Within SevenNet-0 (machine-learned potential), TiNbNi (Ima2) is found to have a frequency of the lowest Γ-point optical mode (negative values denote imaginary frequencies) of 89.22 cm^-1.
Within DFT-HSE06, rhombohedral Pb₂MgSnTe₄ (#160) (-1% biaxial strain in the (11-20) plane) is found to have a frequency of the lowest Γ-point optical mode (negative values denote imaginary frequencies) of 32.54 cm^-1.
Within MACE-MPA-0 (machine-learned potential), orthorhombic Ti₂VMoN₂ (#44) (-3% uniaxial strain along [001]) is found to have a frequency of the lowest Γ-point optical mode (negative values denote imaginary frequencies) of 150.6 cm^-1.
tetragonal KCoO₂ (#129) was studied in PET-OMat-S (machine-learned potential) (remark: not the ground state), where its frequency of the lowest Γ-point optical mode (negative values denote imaginary frequencies) equals 110.9 cm^-1.
rhombohedral SrIn₂P₂ (#166) was studied in PBEsol+D3(BJ), where its frequency of the lowest Γ-point optical mode (negative values denote imaginary frequencies) equals 61.56 cm^-1.
Within PET-OMAD-S (machine-learned potential), cubic MgY₃N (#221) is found to have a frequency of the lowest Γ-point optical mode (negative values denote imaginary frequencies) of 123.5 cm^-1.
Within DFT-PBEsol, orthorhombic ordered In₀.₇₅Al₀.₂₅P₀.₅As₀.₅ (#38) is found to have a frequency of the lowest Γ-point optical mode (negative values denote imaginary frequencies) of 43.80 cm^-1.
Within DFT-PBEsol, monoclinic Ba₂AgAuSb₂ (#7) (+1% uniaxial strain along [100]) is found to have a frequency of the lowest Γ-point optical mode (negative values denote imaginary frequencies) of 42.78 cm^-1.
Within MACE-MPA-0 (machine-learned potential), monoclinic Au₂HgGeS₂Te₂ (#5) (remark: doubtful: it relaxed to a cell whose proportions differ from the given one's by over 8%) is found to have a frequency of the lowest Γ-point optical mode (negative values denote imaginary frequencies) of 22.17 cm^-1.
Within MACE-MPA-0 (machine-learned potential), tetragonal AgCu₂Ga (#123) is found to have a frequency of the lowest Γ-point optical mode (negative values denote imaginary frequencies) of 65.32 cm^-1.
tetragonal ZrTiZn (#123) was studied in DFT-PBEsol, where its frequency of the lowest Γ-point optical mode (negative values denote imaginary frequencies) equals 101.5 cm^-1.
ZnPt2In (Pmm2) (+0.5% biaxial strain in the (010) plane) was studied in DFT-r2SCAN, where its frequency of the lowest Γ-point optical mode (negative values denote imaginary frequencies) equals 48.48 cm^-1.
monoclinic PtSeBr₂ (#11) (on the lattice of PtTeBr2) was studied in rVV10, where its frequency of the lowest Γ-point optical mode (negative values denote imaginary frequencies) equals 34.48 cm^-1.
Within DFT-PBEsol, Mg5CdS2Se2Te2 (P1) (on the lattice of Mg5ZnS2Se2Te2) is found to have a frequency of the lowest Γ-point optical mode (negative values denote imaginary frequencies) of 38.95 cm^-1.
Within DFT-HSE06, tetragonal AlYSn₂ (#139) is found to have a frequency of the lowest Γ-point optical mode (negative values denote imaginary frequencies) of 66.51 cm^-1.
ScSiTe3 (P-31m) was studied in PET-OMat-S+D3(BJ) (machine-learned potential), where its frequency of the lowest Γ-point optical mode (negative values denote imaginary frequencies) equals 55.56 cm^-1.
Within MACE-MPA-0 (machine-learned potential), cubic Nb₂FeMn (#225) is found to have a frequency of the lowest Γ-point optical mode (negative values denote imaginary frequencies) of 184.0 cm^-1.
Within HISS, tetragonal Ba₂Hg (#139) is found to have a frequency of the lowest Γ-point optical mode (negative values denote imaginary frequencies) of 54.27 cm^-1.
RuO2 (P42/mnm) (+3% biaxial strain in the (110) plane) was studied in DFT (LDA), where its frequency of the lowest Γ-point optical mode (negative values denote imaginary frequencies) equals 181.1 cm^-1.
Within DFT-PBEsol, rhombohedral AuFeO₂ (#166) (remark: doubtful: it relaxed to a cell whose proportions differ from the given one's by over 8%) is found to have a frequency of the lowest Γ-point optical mode (negative values denote imaginary frequencies) of 98.71 cm^-1.
monoclinic ordered AgAlS₀.₅Te₁.₅ (#5) (at 1.5 GPa) was studied in SevenNet-l3i5 (machine-learned potential), where its frequency of the lowest Γ-point optical mode (negative values denote imaginary frequencies) equals 24.90 cm^-1.
Within HSEsol, cubic Sr₂LaFeO₆ (#225) (remark: not the ground state) is found to have a frequency of the lowest Γ-point optical mode (negative values denote imaginary frequencies) of -162.8 cm^-1.
2H-indium monoarsenide (+1.6% uniaxial strain along [0001], other dimensions held) was studied in DFT-r2SCAN, where its frequency of the lowest Γ-point optical mode (negative values denote imaginary frequencies) equals 43.92 cm^-1.
Within DFT-r2SCAN, tetragonal Rb₂TeCl₄I₂ (#139) (at 4.5 GPa) is found to have a frequency of the lowest Γ-point optical mode (negative values denote imaginary frequencies) of -49.15 cm^-1, a relative permittivity εr (electronic contribution, averaged over directions) of 4.655, a long-wavelength refractive index n∞ averaged over polarisation directions of 2.158 and a birefringence (ne − no) of 0.365.